Rb2TlInI4 (space group P2/m), Br_I (next to 2 In, 3 Rb and 1 Tl), on 1 of 16 sublattice sites; r2SCAN meta-GGA; substitution energy -0.4 eV
Pd9In2Sb (space group P4/mmm), Ag substituting for In, 1 in 8; HSE06 hybrid DFT (remark: doubtful); substitution energy 2.3 eV
Zn2SiO4 (space group I-42d), In substituting for Zn, 1 in 12; PET-OMat-S (machine-learned potential); substitution energy 1.2 eV
Nb14MoIn (space group P4/mmm), Ta_Nb (site 2 of 5), on 1 of 28 sublattice sites; DFT-LDA (remark: doubtful: it includes the strain energy of another functional's geometry); substitution energy 0.0 eV
Zr2Se (space group P63/mmc), Te substituting for Se, 1 in 8; HSE06 hybrid DFT; substitution energy 1.4 eV
W2S3Te (space group P3m1), As_S (site 2 of 6), on 1 of 18 sublattice sites; SCAN (remark: doubtful: it includes the strain energy of another functional's geometry); substitution energy 1.8 eV
Ba3Ta4O12 (space group Im-3m), Sb_Ta, on 1 of 8 sublattice sites; r2SCAN meta-GGA (remark: doubtful); substitution energy 5.3 eV
ZnIn3AsTe4 (space group P1), Sb_Zn, on 1 of 4 sublattice sites; DFT-LDA (remark: doubtful: it includes the strain energy of another functional's geometry); substitution energy 2.2 eV